Computed values

tetragonal MgSrBa<sub>2</sub> (P4mm), neutral Ba monovacancy (V<sub>Ba</sub>) (13-fold site), supercell size: 32 atoms | r²SCAN+D3(BJ) | density of states within about 0.4 eV of the Fermi level: 1.313 states/eV per atom
triclinic RbSbS<sub>2</sub> (P-1), substitutional As impurity at the S site (As<sub>S</sub>) (site 4 of 4), substitution level 1/16 | vdW-DF2 (remark: doubtful: the result may have an error that comes from the set-up or the analysis) | largest spin moment on one atom: 0.273 μB
hexagonal VTaB<sub>4</sub>(11-20) surface (P6/mmm), t<sub>film</sub> = 7.6 Å | r²SCAN+D3(BJ)-ATM+SOC | work function: 4.9 eV
monoclinic Sr<sub>5</sub>BaS<sub>3</sub>I<sub>6</sub> (Cm) | rVV10 | hole mass (harmonic mean over directions): 0.675 m_e | energy of mixing from Sr2SI2 and Ba2SI2 in the R-3m structure: 3.548 meV/atom
cubic SnAuSb(001) surface (P2<sub>1</sub>3), t<sub>film</sub> = 13.3 Å | LDA (remark: doubtful) | density of states within about 0.2 eV of the Fermi level: 0.334 states/eV per atom
monoclinic Al<sub>2</sub>Ga<sub>6</sub>NP<sub>7</sub> (Cm), neutral Al monovacancy (V<sub>Al</sub>) (site 2 of 2), supercell size: 48 atoms | TM | largest spin moment on one atom: 0.277 μB
Sn6Ge2Te5Se3 (Immm) | r²SCAN | density: 6.192 g/cm³ | mean distance to the nearest neighbour: 2.999 Å | lattice constant a: 6.157 Å | lattice constant b: 6.158 Å | lattice constant c: 24.51 Å | mean distance from Te to its 6 nearest neighbours: 3.092 Å
trigonal BiPtBaO<sub>6</sub> (P312), neutral interstitial H (H<sub>i</sub>), supercell size: 27 atoms | PBEsol | density of states within about 0.4 eV of the Fermi level: 0.541 states/eV per atom
TiIrCuAl6 (P4mm), neutral Ti-on-Ir antisite, 36-atom cell, from the pure elements | PBEsol | formation energy: 2.9 eV
tetragonal Pt<sub>5</sub>Ru<sub>3</sub>(110) surface (P4/mmm), t<sub>film</sub> = 9.6 Å | HSE06 (remark: doubtful) | density of states within about 0.2 eV of the Fermi level: 0.930 states/eV per atom
trigonal ZnBeMgTe<sub>3</sub>(11-20) surface (P3m1), t<sub>film</sub> = 10.6 Å | HSE06 | electron affinity: 3.2 eV
monoclinic Cu<sub>2</sub>NaH<sub>2</sub>Se<sub>2</sub>O<sub>10</sub> (C2/m), neutral H monovacancy (V<sub>H</sub>), supercell size: 34 atoms | PBEsol+DMFT | largest lasting moment of a d shell in the paramagnet: 0.485 μB | largest instantaneous moment of a d shell: 0.903 μB